Simulation summary

* bcc Mo Σ11 (332)[11̄0] symmetric tilt grain boundary containing C, one solute atom per 0.93 nm²: DFT-PBEsol (remark: the same calculation in r2SCAN missed its lab check) minimum segregation energy over all sites, relative to an interstitial site in bulk Mo (negative if bound) -2.15 eV
* C at the coincidence interface of Mo(001) with TiN(001), one solute atom per 0.79 nm², matched at 8:9 surface cells, rotated by 45°, TiN strained by -0.7% and -0.7%: DFT-PBEsol (remark: not checked against measurements; an idealized interface, with no sites tried inside the TiN) minimum segregation energy over all sites, relative to an interstitial site in bulk Mo (negative if bound) -2.29 eV